First-principles data

Y₂CuAu₃Si₄ (yttrium copper gold silicide) (space group P-4m2) / r2SCAN / n(Si 3p) per atom summed over filled states: 3.1 / mean energy of the filled silicon 3p states measured from the Fermi level: -4.10 eV
Ag₂AsSe₂S (space group Cmc2₁) / r²SCAN+rVV10 / n(Ag 4d) per atom summed over filled states: 9.8 / mean energy of the filled silver 4d states measured from the Fermi level: -3.58 eV / n(As 4s) per atom summed over filled states: 1.7 / mean energy of the filled arsenic 4s states measured from the Fermi level: -11.57 eV / n(As 4p) per atom summed over filled states: 2.8 / n(Se 4p) per atom summed over filled states: 4.6
intermetallic LaNiAg (space group Cmcm) / r2SCAN / n(La 5d) per atom summed over filled states: 2.4 / mean energy of the filled lanthanum 5d states measured from the Fermi level: -2.25 eV / n(La 4f) per atom summed over filled states: 0.2 / mean energy of the filled lanthanum 4f states measured from the Fermi level: -1.81 eV / n(Ni 3d) per atom summed over filled states: 8.9 / mean energy of the filled nickel 3d states measured from the Fermi level: -1.86 eV
C₄H₈I₂N₄Zn (space group P2₁/c) / r²SCAN+rVV10 / n(H 1s) per atom summed over filled states: 0.6 / centroid of the occupied H 1s PDOS (E_VBM = 0): -5.57 eV / n(I 5p) per atom summed over filled states: 5.7 / centroid of the occupied I 5p PDOS (E_VBM = 0): -0.59 eV
intermetallic HfCoRhPt (space group Pmmm) / r2SCAN / n(Pt 5d) per atom summed over filled states: 8.9 / mean energy of the filled platinum 5d states measured from the Fermi level: -3.95 eV
Sc₈P₃Te₃Se (space group R-3m) / r2SCAN / n(Te 5p) per atom summed over filled states: 4.7 / mean energy of the filled tellurium 5p states measured from the Fermi level: -3.99 eV / n(Se 4p) per atom summed over filled states: 4.7 / mean energy of the filled selenium 4p states measured from the Fermi level: -4.95 eV
Cu₆Zn₂Ge (copper zinc germanide) (space group P-1) / r2SCAN / n(Cu 3d) per atom summed over filled states: 9.8 / mean energy of the filled copper 3d states measured from the Fermi level: -3.41 eV / n(Zn 3d) per atom summed over filled states: 10 / mean energy of the filled zinc 3d states measured from the Fermi level: -7.87 eV / n(Ge 4s) per atom summed over filled states: 1.6 / mean energy of the filled germanium 4s states measured from the Fermi level: -9.28 eV
PbS₂H₂ (space group Pm) / r2SCAN / n(Pb 6s) per atom summed over filled states: 1.9 / centroid of the occupied Pb 6s PDOS (E_VBM = 0): -6.89 eV / n(Pb 6p) per atom summed over filled states: 1.5 / n(H 1s) per atom summed over filled states: 0.5 / centroid of the occupied H 1s PDOS (E_VBM = 0): -4.78 eV / n(S 3p) per atom summed over filled states: 4.6